First-principles data

DFT (r2SCAN) run on P solute at the bcc Mo Σ13 (510)[001] STGB, interstitial solute, N/A = 3.95 nm⁻² finished: minimum P–Mo separation = 2.46 Å, Bader charge qB of the P impurity = -1.14 e, GB expansion along the plane normal, referenced to the clean GB = 0.32 Å